First-principles data

o-HfO₂ [No. 29], C dopant on an O site, on O bonded to 4 Hf at 2.18 Å on average, magnetization 1 μB per cell at charge +3 and 0 μB per cell at charge +2 / DD-r2SCAN (remark: it has rearranged away from the named sites; such values missed their lab check) / photon energy of vertical emission on electron capture at charge +3, if radiative 2.28 eV / vertical photoionisation energy for electron release from charge state +2 4.74 eV / vertical optical emission energy, defect to valence band, charge +2 before capture 2.14 eV / vertical photoionization energy for hole emission from charge state +3 4.60 eV